Calculated properties

At the PBEsol at r2SCAN's lattice level, a substitutional Mg impurity in diamond cubic elemental silicon in #227 (charge -2, Td symmetry, atom: the defect's Mg, with 4 Si as neighbours) shows an ωE (stiffest axis, all other atoms clamped, 64-site cell, 1 k-point) of 317 cm-1.
At the HSE06 at r2SCAN's lattice level, a complex of a C dopant on an O site and a Cu interstitial defect in alpha-quartz silicon(IV) oxide (charge 0, C1 symmetry, atom: the defect's C, with 2 Si and 1 Cu as neighbours) shows a largest wavenumber from the one-atom partial Hessian (rest of the lattice frozen) of 1079 cm-1.